Relaxed structures from a DFT study of an O vacancy near the interface of SiO2 on Si(110)

They can include metastable forms and reference structures, such as a clean host or a free molecule. Learned potentials proposed many of the starting structures, and made any amorphous part.

A reaction's end (H8O72Si152), relaxed in r2SCAN:
232
Lattice="10.8886 0 0 0 11.5491 0 -0.1241 0.8352 31.0585" pbc="T T T"
Si 1.519 4.117 0.521
Si 1.497 0.321 0.609
Si 7.927 2.169 0.62
Si 7.967 6.095 0.603
Si 2.873 6.058 0.675
Si 1.442 7.906 0.667
Si 2.728 9.878 0.703
Si 6.627 0.22 0.831
Si 2.896 2.213 0.758
Si 6.678 4.147 0.835
Si 6.686 8.04 0.847
Si 8.063 9.932 0.802
Si 9.508 2.209 2.428
Si 0.033 4.127 2.43
Si 9.519 6.05 2.434
Si 0.017 0.305 2.495
Si -0.001 7.966 2.547
Si 9.544 9.916 2.614
Si 4.077 6.047 2.696
Si 4 9.89 2.693
Si 5.348 0.26 2.763
Si 4.051 2.219 2.781
Si 5.411 4.128 2.776
Si 5.391 7.998 2.775
Si 1.302 0.288 4.509
Si 8.194 2.203 4.452
Si 1.293 4.135 4.475
Si 8.197 6.049 4.454
Si 1.305 7.97 4.531
Si 6.823 0.279 4.576
Si 2.645 2.215 4.619
Si 6.843 4.127 4.597
Si 2.663 6.05 4.559
Si 6.835 7.977 4.604
Si 2.646 9.902 4.584
Si 8.188 9.907 4.557
Si 9.511 2.201 6.424
Si 10.861 4.133 6.434
Si 9.505 6.057 6.431
Si -0.021 0.279 6.463
Si 5.435 0.282 6.484
Si 4.066 2.209 6.497
Si 5.444 4.128 6.494
Si 4.068 6.048 6.466
Si -0.022 7.974 6.477
Si 5.437 7.975 6.507
Si 4.066 9.903 6.479
Si 9.515 9.902 6.494
Si 1.359 0.276 8.388
Si 6.786 0.279 8.411
Si 2.715 2.206 8.417
Si 8.151 2.203 8.363
Si 1.35 4.13 8.368
Si 6.79 4.127 8.419
Si 2.721 6.051 8.399
Si 8.145 6.056 8.372
Si 1.359 7.975 8.398
Si 6.781 7.977 8.447
Si 2.724 9.9 8.421
Si 8.145 9.901 8.412
Si 5.434 0.277 10.339
Si 4.069 2.202 10.344
Si 9.523 2.199 10.287
Si -0.011 4.133 10.299
Si 5.435 4.127 10.345
Si 4.076 6.053 10.333
Si 9.515 6.059 10.296
Si 0 7.976 10.33
Si 9.523 9.895 10.324
Si -0.005 11.82 10.317
Si 5.439 7.978 10.394
Si 4.074 9.899 10.365
Si 8.171 2.199 12.219
Si 1.346 4.14 12.234
Si 8.168 6.059 12.235
Si 6.812 11.813 12.248
Si 2.691 2.2 12.252
Si 6.811 4.128 12.256
Si 2.719 6.059 12.254
Si 1.35 7.978 12.277
Si 6.805 7.986 12.339
Si 2.718 9.896 12.302
Si 8.179 9.894 12.257
Si 1.344 11.812 12.26
Si 4.089 2.183 14.139
Si 9.551 2.202 14.127
Si 0.009 4.141 14.175
Si 5.429 4.115 14.165
Si 4.111 6.077 14.16
Si 9.515 6.066 14.163
Si 0.008 7.975 14.225
Si 9.513 9.882 14.199
Si -0.006 11.809 14.196
Si 5.432 11.816 14.154
Si 5.452 7.993 14.309
Si 4.059 9.893 14.262
Si 8.21 2.197 16.039
Si 1.516 4.137 16.007
Si 8.079 6.05 16.033
Si 2.786 2.167 16.076
Si 6.782 4.097 16.082
Si 2.802 6.096 16.091
Si 8.085 9.895 16.084
Si 1.365 11.837 16.124
Si 6.793 11.848 16.059
Si 1.336 7.962 16.195
Si 2.714 9.89 16.235
Si 6.718 7.981 16.35
Si 9.512 5.902 17.842
Si 9.66 2.29 17.913
Si 0.185 4.16 17.877
Si 4.115 2.176 18.022
Si 5.448 4.105 18.044
Si 10.688 7.934 18.025
Si 9.451 9.95 17.959
Si -0.013 11.798 18.041
Si 5.481 11.81 18.006
Si 4.082 6.041 18.086
Si 4.039 9.966 18.241
Si 5.391 7.97 18.48
H 3.205 2.17 19.208
O 8.65 2.706 19.152
O 8.595 5.467 19.162
O 2.943 5.971 19.269
O 6.513 11.788 19.292
O 6.403 4.039 19.396
O 0.941 4.269 19.358
O 8.581 10.102 19.359
O 0.859 11.584 19.423
O 3.158 10.329 19.599
Si 7.985 4.066 19.72
Si 1.835 5.307 20.23
Si 7.457 10.871 20.225
Si 0.262 7.907 20.313
Si 1.768 10.644 20.382
H 5.321 5.562 20.774
H 4.73 6.003 20.831
O 0.951 6.52 20.832
O 1.1 9.222 20.756
Si 6.027 8.194 20.917
H 9.826 7.991 20.953
O 6.61 9.714 20.975
O 8.268 4.025 21.283
O 8.103 11.867 21.32
O 2.517 4.521 21.452
O 4.59 8.247 21.712
O 1.904 11.427 21.776
O 6.964 7.239 21.906
O 3.044 2.08 22.338
O 4.933 3.907 22.378
Si 3.333 3.657 22.519
Si 8.701 4.564 22.721
O 9.129 6.132 22.7
Si 7.696 0.804 22.808
O 6.594 1.974 22.818
Si 2.05 0.967 22.954
Si 8.051 7.263 23.148
O 9.949 3.716 23.267
Si 4.437 8.332 23.326
O 8.4 8.848 23.344
O 0.684 1.683 23.441
Si 6.068 3.373 23.411
O 9.013 1.26 23.599
O 7.342 4.356 23.601
O 6.996 11.126 23.556
O 3.224 9.3 23.735
O 4.082 6.861 23.938
Si 10.192 2.283 23.989
O 2.909 4.019 24.048
O 5.828 8.862 23.972
Si 7.226 9.663 24.149
O 2.672 11.785 24.262
H 0.387 9.178 24.542
O 0.787 10.048 24.578
O 7.817 6.846 24.737
Si 2.383 10.259 24.735
O 5.323 3.254 24.854
Si 3.869 3.791 25.343
Si 3.582 6.704 25.48
O 10.121 2.535 25.593
O 1.979 6.975 25.583
O 7.605 9.851 25.711
O 10.264 7.161 25.879
Si 8.775 6.486 26.004
O 9.044 4.889 26.085
O 3.972 5.243 26.059
H 6.757 12.213 26.229
O 3.229 2.691 26.317
O 4.354 7.839 26.321
O 2.847 10.011 26.272
Si 9.441 3.458 26.736
Si 0.787 7.034 26.676
Si 6.796 10.84 26.731
O 5.309 10.27 26.889
Si 4.072 9.27 27.025
O 8.107 2.808 27.396
O 8.085 7.039 27.358
O 1.347 1.303 27.583
O 0.884 5.742 27.617
Si 2.622 2.276 27.742
O 1.006 8.286 27.661
O 10.439 3.616 28.006
O 7.475 10.806 28.198
O 9.845 12.001 28.342
O 2.147 3.62 28.518
O 9.687 9.394 28.499
O 3.719 1.48 28.633
Si 0.778 4.479 28.597
O 3.867 8.908 28.593
O 7.367 4.962 28.693
Si 7.403 6.562 28.74
Si 0.52 12.106 28.75
O 5.909 2.848 28.845
Si 7.433 3.363 28.762
O 5.894 7.148 28.839
Si 0.364 9.161 28.841
O 1.107 10.601 28.909
Si 8.92 10.772 28.872
Si 4.753 8.005 29.611
Si 4.793 2.059 29.692
O 8.285 7.001 30.045
O 8.287 2.918 30.081
O 0.552 4.913 30.141
O 0.646 1.311 30.181
O 0.495 8.492 30.305
O 3.751 7.012 30.413
O 5.525 0.897 30.546
O 8.829 10.868 30.478
O 5.508 9.001 30.635
H 3.544 10.713 30.618
O 4.002 3.041 30.706
H 5.584 5.035 30.77

A reaction's end (H8O72Si152), relaxed in r2SCAN:
232
Lattice="10.8886 0 0 0 11.5491 0 -0.1241 0.8352 31.0585" pbc="T T T"
Si 1.52 4.113 0.522
Si 1.501 0.319 0.604
Si 7.93 2.168 0.62
Si 7.97 6.094 0.6
Si 2.873 6.055 0.676
Si 1.445 7.905 0.667
Si 2.732 9.876 0.702
Si 6.631 0.22 0.835
Si 2.899 2.211 0.759
Si 6.682 4.146 0.835
Si 6.689 8.039 0.844
Si 8.066 9.932 0.799
Si 9.512 2.207 2.427
Si 0.036 4.125 2.43
Si 9.523 6.049 2.432
Si 0.022 0.303 2.491
Si 0.004 7.963 2.549
Si 9.549 9.913 2.611
Si 4.08 6.046 2.697
Si 4.004 9.888 2.691
Si 5.351 0.259 2.765
Si 4.055 2.217 2.782
Si 5.414 4.126 2.776
Si 5.395 7.996 2.773
Si 8.199 2.201 4.449
Si 1.307 0.285 4.506
Si 1.298 4.134 4.474
Si 8.201 6.047 4.452
Si 1.31 7.968 4.532
Si 6.829 0.276 4.576
Si 2.649 2.213 4.619
Si 6.848 4.125 4.596
Si 2.669 6.049 4.562
Si 6.84 7.975 4.603
Si 2.651 9.9 4.583
Si 8.194 9.904 4.554
Si 9.517 2.199 6.42
Si -0.022 4.131 6.432
Si 9.51 6.055 6.43
Si -0.015 0.277 6.46
Si 5.442 0.28 6.484
Si 4.073 2.207 6.496
Si 5.451 4.126 6.494
Si 4.074 6.046 6.469
Si -0.016 7.971 6.479
Si 5.444 7.973 6.507
Si 4.072 9.9 6.478
Si 9.521 9.9 6.493
Si 1.365 0.273 8.386
Si 6.793 0.276 8.409
Si 2.721 2.203 8.415
Si 8.158 2.2 8.359
Si 1.357 4.128 8.365
Si 6.797 4.125 8.419
Si 2.729 6.049 8.403
Si 8.152 6.054 8.37
Si 1.366 7.972 8.4
Si 6.789 7.975 8.447
Si 2.73 9.897 8.419
Si 8.153 9.897 8.411
Si 4.077 2.199 10.34
Si 9.53 2.197 10.282
Si -0.003 4.131 10.294
Si 5.442 4.125 10.345
Si 4.084 6.052 10.339
Si 9.523 6.057 10.294
Si 0.01 7.972 10.335
Si 9.532 9.891 10.324
Si 0.003 11.817 10.315
Si 5.441 11.822 10.337
Si 5.447 7.975 10.395
Si 4.082 9.895 10.363
Si 2.701 2.197 12.248
Si 8.175 2.197 12.211
Si 1.358 4.139 12.227
Si 8.175 6.058 12.231
Si 6.821 11.808 12.243
Si 6.817 4.128 12.257
Si 2.732 6.057 12.265
Si 1.361 7.974 12.283
Si 6.81 7.981 12.342
Si 2.73 9.892 12.301
Si 8.188 9.889 12.258
Si 1.356 11.807 12.255
Si 4.106 2.18 14.13
Si 9.569 2.198 14.106
Si 0.015 4.14 14.16
Si 5.442 4.114 14.173
Si 4.115 6.073 14.185
Si 9.522 6.067 14.159
Si 0.019 7.97 14.233
Si 9.523 9.875 14.2
Si 0.004 11.804 14.187
Si 5.445 11.812 14.151
Si 5.46 7.988 14.317
Si 4.07 9.889 14.264
Si 8.242 2.195 16.018
Si 1.522 4.121 15.986
Si 8.089 6.054 16.032
Si 6.822 11.853 16.046
Si 2.804 2.165 16.062
Si 6.812 4.089 16.08
Si 2.792 6.086 16.118
Si 8.095 9.889 16.085
Si 1.381 11.838 16.108
Si 1.333 7.96 16.218
Si 2.716 9.886 16.23
Si 6.72 7.979 16.366
Si 9.541 5.879 17.822
Si 9.674 2.273 17.904
Si 0.205 4.143 17.86
Si 4.132 2.179 18.006
Si 5.482 4.096 18.039
Si 9.466 9.966 17.955
Si 0.015 11.798 18.026
Si 5.498 11.816 17.977
Si 4.104 6.012 18.098
Si 10.682 7.932 18.055
Si 4.052 9.988 18.219
Si 5.351 7.967 18.487
O 8.617 2.64 19.121
O 8.639 5.38 19.13
H 3.229 2.169 19.196
O 0.987 4.29 19.318
O 6.483 11.787 19.297
O 6.403 4.046 19.418
O 3.101 5.874 19.39
O 8.599 10.176 19.352
O 0.882 11.589 19.411
O 3.236 10.444 19.59
Si 7.992 4.01 19.712
H 8.142 7.331 19.739
H 8.255 8.061 19.669
Si 1.874 5.283 20.244
Si 7.439 10.881 20.224
Si 0.343 7.935 20.337
Si 1.83 10.686 20.369
O 1.255 9.22 20.704
O 1.014 6.527 20.807
Si 5.963 8.191 20.921
O 6.611 9.689 20.951
H 9.986 8.083 21.101
O 8.328 3.969 21.266
O 8.07 11.877 21.324
O 2.42 4.458 21.503
O 4.522 8.267 21.704
O 1.909 11.461 21.771
O 6.841 7.21 21.948
O 3.089 2.072 22.416
O 4.901 3.985 22.359
Si 3.315 3.665 22.552
O 9.076 6.16 22.638
Si 8.7 4.579 22.694
Si 7.661 0.843 22.798
O 6.548 2.005 22.777
Si 2.041 0.977 22.974
Si 7.984 7.257 23.14
O 9.953 3.775 23.297
Si 4.379 8.346 23.321
O 8.321 8.847 23.318
O 0.666 1.709 23.416
Si 6.042 3.414 23.371
O 8.978 1.331 23.572
O 7.328 4.38 23.552
O 6.979 11.165 23.564
O 3.146 9.286 23.737
O 4.068 6.87 23.944
Si 10.181 2.319 23.979
O 5.757 8.92 23.96
O 2.897 4.04 24.079
Si 7.173 9.686 24.133
O 2.609 11.771 24.29
H 0.326 9.163 24.609
O 0.728 10.034 24.627
O 7.808 6.836 24.733
O 5.323 3.282 24.826
Si 2.327 10.244 24.757
Si 3.878 3.806 25.356
Si 3.583 6.71 25.489
O 10.119 2.536 25.59
O 1.978 6.971 25.597
O 7.56 9.85 25.697
O 10.26 7.156 25.875
Si 8.77 6.482 26
O 9.036 4.885 26.089
O 3.987 5.256 26.076
H 6.74 12.219 26.228
O 3.26 2.693 26.332
O 4.356 7.851 26.322
O 2.823 10 26.284
Si 9.438 3.454 26.736
Si 0.779 7.027 26.68
Si 6.775 10.846 26.729
O 5.284 10.292 26.909
Si 4.058 9.274 27.034
O 8.104 2.802 27.395
O 8.081 7.039 27.354
O 1.354 1.301 27.577
O 0.871 5.734 27.62
Si 2.629 2.274 27.745
O 0.995 8.277 27.668
O 10.436 3.606 28.007
O 7.475 10.809 28.187
O 9.849 12.002 28.334
O 2.145 3.617 28.517
O 9.681 9.395 28.501
O 3.716 1.475 28.645
Si 0.773 4.47 28.599
O 3.857 8.9 28.6
O 7.366 4.959 28.689
Si 7.401 6.559 28.737
Si 0.524 12.104 28.743
O 5.908 2.845 28.844
Si 7.431 3.36 28.761
O 5.893 7.146 28.838
Si 0.358 9.159 28.844
O 1.106 10.597 28.904
Si 8.918 10.777 28.865
Si 4.752 8 29.613
Si 4.795 2.057 29.697
O 8.285 6.998 30.041
O 8.286 2.917 30.079
O 0.55 4.904 30.143
O 0.651 1.309 30.175
O 0.488 8.495 30.311
O 3.756 7.005 30.418
O 8.824 10.878 30.47
O 5.528 0.896 30.551
O 5.51 8.998 30.633
H 3.548 10.709 30.616
O 4.007 3.043 30.709
H 5.589 5.033 30.769

A reaction's end (H8O72Si152), relaxed in r2SCAN:
232
Lattice="10.8886 0 0 0 11.5491 0 -0.1241 0.8352 31.0585" pbc="T T T"
Si 1.521 4.05 0.549
Si 1.52 0.3 0.609
Si 7.939 2.138 0.628
Si 2.861 6.008 0.683
Si 7.96 6.06 0.692
Si 1.449 7.875 0.656
Si 2.736 9.848 0.691
Si 6.639 0.189 0.826
Si 2.927 2.177 0.78
Si 8.09 9.912 0.806
Si 6.68 4.108 0.861
Si 6.7 8.024 0.869
Si 9.512 2.184 2.429
Si 0.036 4.097 2.44
Si 0.024 0.286 2.479
Si 9.538 6.027 2.464
Si 0.009 7.948 2.538
Si 9.556 9.898 2.618
Si 4.071 6.026 2.696
Si 3.999 9.874 2.681
Si 5.362 0.231 2.758
Si 4.071 2.187 2.793
Si 5.402 4.105 2.784
Si 5.381 7.984 2.767
Si 8.191 2.188 4.438
Si 1.302 0.277 4.49
Si 1.3 4.117 4.467
Si 8.198 6.037 4.454
Si 1.309 7.961 4.516
Si 8.192 9.892 4.545
Si 6.831 0.262 4.567
Si 2.646 2.197 4.61
Si 6.847 4.116 4.587
Si 2.659 6.038 4.551
Si 6.838 7.965 4.576
Si 2.643 9.895 4.564
Si 10.861 0.278 6.432
Si 9.506 2.198 6.402
Si 10.858 4.125 6.409
Si 4.067 6.045 6.443
Si 9.51 6.051 6.413
Si 4.065 9.902 6.446
Si 5.434 0.278 6.463
Si 4.07 2.204 6.478
Si 5.441 4.125 6.472
Si -0.024 7.971 6.453
Si 5.431 7.972 6.453
Si 9.518 9.899 6.472
Si 1.354 0.286 8.347
Si 8.141 2.209 8.331
Si 1.348 4.13 8.33
Si 8.141 6.061 8.334
Si 6.784 0.283 8.384
Si 2.713 2.21 8.387
Si 6.786 4.134 8.389
Si 2.711 6.054 8.363
Si 1.357 7.981 8.364
Si 6.782 7.983 8.364
Si 2.713 9.91 8.374
Si 8.141 9.908 8.373
Si 9.509 2.214 10.249
Si -0.02 4.14 10.247
Si 9.515 6.068 10.245
Si -0.015 0.295 10.265
Si 5.428 0.291 10.305
Si 4.068 2.216 10.306
Si 5.424 4.142 10.303
Si 4.066 6.065 10.285
Si -0.007 7.99 10.288
Si 5.423 7.993 10.268
Si 4.066 9.918 10.302
Si 9.524 9.915 10.275
Si 2.695 2.222 12.211
Si 8.15 2.225 12.176
Si 1.339 4.149 12.171
Si 6.792 4.149 12.21
Si 2.7 6.07 12.199
Si 8.155 6.072 12.163
Si 1.347 8 12.225
Si 6.805 8.009 12.155
Si 2.698 9.933 12.224
Si 8.173 9.923 12.193
Si 1.337 11.85 12.196
Si 6.801 11.837 12.215
Si 5.406 8.028 14.025
Si 4.079 2.21 14.111
Si 9.524 2.237 14.081
Si 5.423 4.139 14.127
Si 0.001 4.156 14.1
Si 4.092 6.092 14.094
Si 9.514 6.082 14.078
Si 9.523 9.928 14.122
Si -0.022 11.866 14.117
Si 5.434 11.854 14.134
Si -0.013 7.998 14.156
Si 4.039 9.943 14.166
Si 1.498 4.156 15.933
Si 8.082 6.09 15.934
Si 6.715 8.036 15.928
Si 8.229 2.24 16.029
Si 6.798 4.131 16.035
Si 2.775 6.113 16.033
Si 8.097 9.942 15.988
Si 2.788 2.195 16.062
Si 1.312 7.984 16.116
Si 2.616 9.95 16.086
Si 1.299 11.903 16.065
Si 6.801 11.889 16.054
Si 0.205 4.244 17.828
Si 9.506 5.981 17.768
Si 5.316 8.112 17.818
Si 9.663 2.373 17.934
Si 9.426 9.96 17.907
Si 4.152 2.22 18.013
Si 5.483 4.157 18.002
Si 4.126 6.081 17.979
Si 10.711 7.983 17.975
Si 3.923 10.037 18.03
Si -0.056 11.844 18.021
Si 5.449 11.794 17.988
H 6.445 8.261 18.76
O 8.586 5.57 19.087
H 3.243 2.231 19.199
O 8.648 2.813 19.168
O 1.081 4.42 19.232
O 3.175 6.055 19.325
O 8.546 10.028 19.298
O 6.399 4.15 19.383
O 6.332 11.494 19.35
O 0.867 11.631 19.373
O 3.104 10.251 19.463
Si 7.982 4.194 19.707
Si 1.972 5.394 20.181
H 5.816 6.984 20.227
Si 7.372 10.621 20.227
Si 0.288 7.938 20.274
Si 1.775 10.669 20.317
O 1.033 9.3 20.742
O 1.075 6.6 20.773
H 9.848 7.918 20.916
O 6.699 9.339 20.964
O 8.293 4.246 21.265
Si 5.98 7.923 21.32
O 7.988 11.664 21.3
O 2.552 4.543 21.418
O 2.011 11.464 21.698
O 4.525 8.305 21.933
O 4.979 3.972 22.337
O 3.092 2.119 22.362
Si 3.378 3.705 22.502
O 6.786 7.076 22.455
Si 7.668 0.759 22.746
O 6.612 1.977 22.691
Si 8.734 4.611 22.755
Si 2.097 0.972 22.92
O 9.15 6.179 22.92
O 9.98 3.703 23.212
Si 6.1 3.359 23.349
O 9.031 1.242 23.443
O 0.703 1.658 23.387
Si 8.033 7.228 23.468
Si 4.352 8.376 23.536
O 7.394 4.295 23.627
O 8.31 8.833 23.562
O 6.969 11.163 23.618
Si 10.194 2.252 23.912
O 3.05 9.232 23.903
O 2.969 4.074 24.038
O 4.106 6.864 24.079
O 5.695 9.013 24.2
O 2.688 11.779 24.241
Si 7.148 9.728 24.295
O 5.347 3.187 24.786
O 0.718 10.212 24.797
H 0.252 9.384 24.938
Si 2.33 10.319 24.861
O 7.786 6.8 25.012
Si 3.925 3.762 25.322
O 10.073 2.472 25.526
Si 3.61 6.64 25.604
O 1.999 6.818 25.705
O 7.569 9.974 25.835
O 10.298 7.143 25.945
O 4.072 5.174 26.116
O 9.123 4.847 26.173
Si 8.844 6.437 26.177
O 3.265 2.647 26.272
H 6.56 0.717 26.383
O 4.301 7.822 26.45
O 2.874 10.085 26.376
Si 9.476 3.372 26.734
Si 0.802 6.989 26.765
Si 6.731 10.902 26.882
Si 4.034 9.259 27.149
O 5.312 10.21 27.115
O 8.131 2.764 27.413
O 8.221 7.02 27.538
O 1.393 1.278 27.559
Si 2.664 2.26 27.708
O 1.04 8.299 27.669
O 0.79 5.754 27.779
O 10.514 3.483 27.977
O 7.489 10.909 28.308
O 9.887 12.023 28.36
O 2.196 3.62 28.465
O 9.703 9.424 28.489
O 3.75 1.466 28.613
Si 0.785 4.396 28.627
O 7.381 4.924 28.727
O 3.803 8.847 28.702
Si 0.567 12.11 28.745
Si 7.459 3.326 28.777
Si 7.428 6.521 28.842
Si 0.376 9.167 28.846
O 5.936 2.815 28.857
O 5.92 7.12 28.882
O 1.131 10.599 28.927
Si 8.961 10.804 28.908
Si 4.807 2.034 29.693
Si 4.759 7.951 29.662
O 8.315 2.884 30.094
O 8.301 6.945 30.149
O 0.713 1.332 30.165
O 0.54 4.747 30.187
O 0.489 8.478 30.301
O 3.791 6.926 30.462
O 8.914 10.859 30.519
O 5.525 0.867 30.551
H 3.554 10.693 30.61
O 4.009 3.017 30.701
O 5.519 8.967 30.66
H 5.61 5.016 30.778

A reaction's end (H8O72Si152), relaxed in HSE06:
232
Lattice="10.8886 0 0 0 11.5491 0 -0.1241 0.8352 31.0585" pbc="T T T"
Si 1.52 4.111 0.538
Si 1.505 0.318 0.642
Si 7.963 6.097 0.621
Si 7.928 2.174 0.651
Si 2.873 6.056 0.69
Si 1.444 7.906 0.688
Si 2.731 9.874 0.739
Si 2.899 2.212 0.787
Si 8.05 9.937 0.816
Si 6.621 0.229 0.857
Si 6.679 4.149 0.863
Si 6.679 8.04 0.863
Si 0.03 4.129 2.443
Si 9.517 6.051 2.449
Si 0.014 0.305 2.515
Si 9.508 2.21 2.453
Si -0.005 7.966 2.561
Si 9.541 9.916 2.623
Si 4.076 6.047 2.711
Si 4.002 9.89 2.722
Si 5.345 0.262 2.788
Si 4.056 2.222 2.804
Si 5.411 4.131 2.8
Si 5.388 7.998 2.792
Si 1.301 0.289 4.524
Si 8.194 2.205 4.468
Si 1.291 4.138 4.485
Si 8.197 6.051 4.466
Si 1.302 7.971 4.542
Si 6.826 0.28 4.592
Si 2.641 2.217 4.632
Si 6.845 4.13 4.615
Si 2.66 6.052 4.57
Si 6.836 7.977 4.616
Si 2.642 9.903 4.604
Si 8.188 9.907 4.565
Si 9.511 2.204 6.434
Si 10.859 4.136 6.441
Si 9.505 6.059 6.439
Si -0.023 0.281 6.472
Si 5.434 0.284 6.493
Si 4.066 2.212 6.504
Si 5.442 4.131 6.504
Si 4.068 6.051 6.473
Si -0.023 7.976 6.485
Si 5.436 7.976 6.515
Si 4.067 9.904 6.49
Si 9.515 9.904 6.5
Si 1.36 0.278 8.392
Si 6.786 0.281 8.415
Si 2.714 2.208 8.42
Si 8.149 2.206 8.367
Si 1.351 4.133 8.369
Si 6.789 4.13 8.423
Si 2.721 6.054 8.402
Si 8.143 6.059 8.374
Si 1.36 7.977 8.401
Si 2.724 9.902 8.426
Si 8.143 9.903 8.413
Si 6.781 7.98 8.451
Si 5.433 0.28 10.339
Si 4.069 2.205 10.341
Si 9.524 2.202 10.285
Si -0.012 4.137 10.296
Si 5.434 4.13 10.344
Si 4.077 6.057 10.333
Si 9.516 6.062 10.292
Si -0.001 7.979 10.327
Si 9.523 9.898 10.32
Si -0.006 11.823 10.315
Si 5.439 7.98 10.395
Si 4.075 9.901 10.365
Si 2.688 2.203 12.244
Si 8.17 2.202 12.212
Si 1.347 4.144 12.227
Si 6.812 4.132 12.249
Si 2.718 6.063 12.249
Si 8.168 6.063 12.226
Si 6.814 11.816 12.242
Si 1.351 7.981 12.269
Si 6.806 7.988 12.335
Si 2.718 9.898 12.297
Si 8.18 9.897 12.251
Si 1.345 11.813 12.252
Si 4.091 2.186 14.123
Si 9.556 2.204 14.112
Si 9.517 6.071 14.148
Si 5.431 11.819 14.142
Si 0.009 4.145 14.164
Si 5.427 4.118 14.151
Si 4.112 6.082 14.151
Si 0.009 7.978 14.213
Si 9.514 9.883 14.189
Si -0.005 11.81 14.183
Si 5.454 7.996 14.301
Si 4.061 9.895 14.253
Si 8.213 2.198 16.017
Si 1.524 4.139 15.986
Si 8.077 6.056 16.011
Si 6.795 11.85 16.042
Si 2.792 2.17 16.058
Si 6.79 4.098 16.056
Si 2.803 6.101 16.081
Si 8.083 9.896 16.068
Si 1.371 11.839 16.103
Si 1.336 7.965 16.179
Si 2.715 9.891 16.219
Si 6.715 7.983 16.343
Si 9.514 5.903 17.811
Si 9.669 2.295 17.884
Si 0.19 4.166 17.851
Si 9.451 9.96 17.939
Si 4.127 2.18 17.996
Si 5.464 4.103 18.014
Si 10.681 7.938 18
Si -0.008 11.803 18.014
Si 5.481 11.808 17.987
Si 4.091 6.033 18.07
Si 4.035 9.97 18.226
Si 5.383 7.97 18.473
O 8.665 2.706 19.124
O 8.603 5.462 19.128
H 3.223 2.183 19.183
O 0.941 4.277 19.33
O 2.973 5.933 19.264
O 8.589 10.125 19.339
O 6.505 11.779 19.275
O 6.419 4.035 19.363
O 0.86 11.596 19.396
O 3.155 10.347 19.578
Si 7.998 4.064 19.69
Si 1.838 5.301 20.21
Si 7.455 10.872 20.207
Si 0.269 7.909 20.283
Si 1.762 10.654 20.357
O 1.101 9.228 20.711
H 5.364 5.57 20.76
H 4.766 6.004 20.809
O 0.97 6.53 20.793
H 9.841 7.987 20.939
Si 6.032 8.189 20.911
O 6.62 9.703 20.944
O 8.285 4.026 21.251
O 8.084 11.867 21.31
O 2.485 4.516 21.45
O 4.604 8.244 21.715
O 1.872 11.424 21.76
O 6.975 7.244 21.899
O 2.994 2.075 22.323
O 4.899 3.88 22.356
Si 3.3 3.644 22.509
Si 8.682 4.558 22.699
O 9.119 6.121 22.694
Si 7.675 0.792 22.799
O 6.577 1.964 22.81
Si 2.011 0.958 22.943
Si 8.051 7.256 23.15
O 9.909 3.697 23.269
Si 4.446 8.331 23.327
O 8.404 8.838 23.348
O 0.646 1.665 23.439
Si 6.042 3.364 23.385
O 7.306 4.361 23.549
O 6.977 11.107 23.535
O 8.983 1.244 23.603
O 3.253 9.322 23.729
O 4.058 6.872 23.939
Si 10.158 2.269 23.991
O 2.894 4.004 24.041
O 5.844 8.834 23.976
Si 7.229 9.655 24.143
O 2.647 11.786 24.248
H 0.431 9.137 24.528
O 0.808 10.013 24.584
O 7.829 6.837 24.739
Si 2.398 10.26 24.732
O 5.311 3.254 24.833
Si 3.86 3.786 25.331
Si 3.57 6.704 25.481
O 10.09 2.526 25.594
O 1.969 6.971 25.603
O 7.612 9.866 25.697
O 10.261 7.14 25.907
O 3.964 5.239 26.04
Si 8.77 6.474 26.017
O 9.024 4.877 26.095
H 6.731 12.213 26.216
O 3.232 2.691 26.317
O 4.347 7.83 26.325
O 2.878 10.019 26.264
Si 9.437 3.455 26.746
Si 0.783 7.036 26.7
Si 6.804 10.844 26.724
O 5.333 10.245 26.906
Si 4.085 9.262 27.029
O 8.118 2.807 27.435
O 8.075 7.027 27.369
O 1.368 1.302 27.612
Si 2.637 2.283 27.748
O 0.894 5.763 27.66
O 0.995 8.3 27.67
O 10.457 3.627 27.993
O 7.503 10.831 28.178
O 9.87 12.007 28.374
O 2.158 3.629 28.512
O 9.694 9.407 28.534
O 3.742 1.503 28.636
Si 0.788 4.48 28.607
O 3.878 8.899 28.596
O 7.377 4.962 28.722
Si 7.446 3.368 28.798
Si 7.402 6.559 28.758
Si 0.543 12.104 28.778
O 5.925 2.858 28.887
O 5.892 7.138 28.858
Si 0.37 9.167 28.862
O 1.122 10.599 28.93
Si 8.928 10.787 28.886
Si 4.753 7.999 29.624
Si 4.798 2.072 29.716
O 8.296 2.932 30.118
O 8.276 7.003 30.065
O 0.671 1.301 30.209
O 0.564 4.888 30.156
O 0.509 8.499 30.323
O 3.746 7.018 30.429
O 8.796 10.883 30.485
O 5.518 0.911 30.577
O 5.509 8.99 30.648
O 3.992 3.044 30.724
H 3.549 10.711 30.656
H 5.583 5.03 30.801
